1. Mo4TaSi3 [I4/mcm]: r2SCAN magnetic moment 0.00 μB/atom
2. Cu4BaGe2 [R-3m]: r2SCAN magnetic moment 0.00 μB/atom
3. Zr2HfN3 [P-3m1]: PBEsol magnetic moment 0.00 μB/atom
4. Ta5N6 [P63/mcm]: PBEsol magnetic moment 0.00 μB/atom
5. Ge3Se2S [Pnma]: HSE06+D3 magnetic moment 0.00 μB/atom
6. Rh2CoSe4 [C2/m]: r2SCAN magnetic moment 0.00 μB/atom
7. La2Ni3Ge [P-6m2]: r2SCAN (remark: the magnetic order is undecided) magnetic moment 0.08 μB/atom
8. NiLiSbO4 [Imma]: HSE06 magnetic moment 0.00 μB/atom
9. Zr7O8N4 [P1]: r2SCAN magnetic moment 0.00 μB/atom
10. Sn7NiGe16O48 [C2]: HSEsol magnetic moment 0.00 μB/atom
11. FeTa2S6 [P-31m]: r2SCAN (remark: the magnetic order is undecided) magnetic moment 0.00 μB/atom
12. Ni3Rh2 [Immm]: OFR2 magnetic moment 0.76 μB/atom